Computed values

## amorphous In-Ga-Zn-O (In:Ga:Zn = 3:2:1), Ga atom (neighbours O at 1.84, 1.86, 1.88 and 1.91 Å; H at 1.91 Å; nearest metal Zn at 2.87 Å; 1.91 Å from the defect) at interstitial H (charge 0; as H on metal; nearest metals Ga at 1.9 Å, In at 2.4 Å, In at 2.5 Å, In at 2.6 Å and Ga at 2.9 Å)
r2SCAN results
remark: a learned potential made the glass; this method's Ga and In couplings were 30 to 70% too small in two measured radicals; the isotropic part lacks core polarization; this form is never the stable one in HSE06
Fermi contact term of the ⁶⁹Ga nucleus: -209 MHz
gallium-69 principal hyperfine value of least magnitude: -192 MHz
principal value of A(⁶⁹Ga) with the second-largest magnitude: -218 MHz
principal value of A(⁶⁹Ga) with the largest magnitude: -219 MHz